Computed values

HSEsol gives a nanosheet of Ga2SSe (remark: doubtful) an E_vac − E_CBM of 3.86 eV.

GGA-PBE gives a sheet of HfSSe (space group P2/m) (3 layers) an E_vac − E_CBM of 5.33 eV.

PBE+D4 gives a nanosheet of Sb2Se3 (antimony triselenide) (space group Pnma) (1L) an E_vac − E_CBM of 4.34 eV. When Sb2Se3 (Pnma) is measured, the electron affinity is 4.15 eV.

vdW-DF-cx gives a nanosheet of WSSe (space group P-3m1) (N = 2 layers) an E_vac − E_CBM of 4.39 eV.

GGA-PBE predicts that the (0001) facet of 4H-germanium (space group P6_3/mmc) (13.3 Å thick hydrogen-passivated film) has an E_vac − E_CBM of 4.28 eV.

HSE06@PBE gives the (11-20) surface of InAlPAs (space group R3m) (16.3 Å film) an E_vac − E_CBM of 3.83 eV.

r²SCAN predicts that the (10-10) facet of CdZn2Se3 (space group P6_3mc) (10.6 Å thick) has an E_vac − E_CBM of 4.03 eV.

GGA-PBEsol predicts that the (11-20) facet of SnSi3C4 (space group P3m1) (6.4 Å thick) has an E_vac − E_CBM of 4.42 eV.

PBE0@PBE gives the (11-20) facet of CuPt-ordered Ga2PAs (3.9 Å thick) an E_vac − E_CBM of 3.12 eV.

PBE+D3(BJ) predicts that the (100) facet of CsKH2F4 (space group I422) (5.9 Å thick) (remark: doubtful: the cells may differ in a second way, such as a distortion that only some of them made, so their differences needn't come from the stated change) has an E_vac − E_CBM of 1.17 eV.

GGA-PBEsol predicts that the (11-20) facet of GeSi5 (space group P3m1) (7.7 Å thick hydrogen-passivated film) has an E_vac − E_CBM of 3.56 eV.

PBE+D3(BJ) gives a nanosheet of BiSb3Se3Te3 (space group Cm) (N = 2 layers) (remark: doubtful) an E_vac − E_CBM of 4.89 eV.

r²SCAN predicts that the (111) surface of Cs2PtI6 (space group Fm-3m) (19.5 Å film) has an E_vac − E_CBM of 4.75 eV.

GGA-PBEsol gives the (100) facet of GeSiO4 (space group P-42_1m) (6.5 Å thick) an E_vac − E_CBM of 5.43 eV.

GGA-PBE gives the (11-20) facet of CdInAlO4 (space group R3m) (5.0 Å thick) an E_vac − E_CBM of 4.69 eV.

HSE predicts that the (110) facet of SnGeO4 (space group I4_1md) (7.0 Å thick) has an E_vac − E_CBM of 6.02 eV.